Compound & Symmetry & Case & Method & Remark & Result \\
\hline
carbon & Fd-3m, No. 227 & interstitial Cr atom & HSE & a lower state may be missing; this method missed its lab check on levels & zero phonon line (hole capture at charge -1) 3.76 eV; relaxation energy (hole capture at charge -1) 0.15 eV; mean phonon energy (hole capture at charge -1) 112 meV; lower bound on the Huang Rhys factor (hole capture at charge -1) 1.3; classical barrier to nonradiative capture (hole capture at charge -1) 22.34 eV; emission peak if radiative (hole capture at charge -1) 3.61 eV \\
tausonite (strontium titanate) & - & substitutional N impurity at the O site & r2SCAN with HSE06 band edges & this method missed its lab check on levels & zero phonon line (electron capture at charge 0) 1.91 eV; relaxation energy (electron capture at charge 0) 1.06 eV; mean phonon energy (electron capture at charge 0) 62 meV; lower bound on the Huang Rhys factor (electron capture at charge 0) 17.0; classical barrier to nonradiative capture (electron capture at charge 0) 0.17 eV; emission width at 300 K (electron capture at charge 0) 0.66 eV \\
cuprite (cuprous oxide) & - & interstitial Na atom & HSE & a lower state may be missing; the carriers may be the host's own; this method missed its lab check on levels & zero phonon line (hole capture at charge 0) 1.72 eV; relaxation energy (hole capture at charge 0) 0.61 eV; mean phonon energy (hole capture at charge 0) 27 meV; classical barrier to nonradiative capture (hole capture at charge 0) 0.49 eV; emission peak if radiative (hole capture at charge 0) 1.10 eV; emission width at 300 K (hole capture at charge 0) 0.44 eV \\
gallium antimonide & - & substitutional Mo impurity at the Ga site & r2SCAN+rVV10 with HSE06 band edges & an unsure finite-size correction & zero phonon line (electron capture at charge +1) 0.50 eV; relaxation energy (electron capture at charge +1) 0.17 eV; mean phonon energy (electron capture at charge +1) 16 meV; lower bound on the Huang Rhys factor (electron capture at charge +1) 11.1; classical barrier to nonradiative capture (electron capture at charge +1) 0.15 eV; emission width at 300 K (electron capture at charge +1) 0.23 eV \\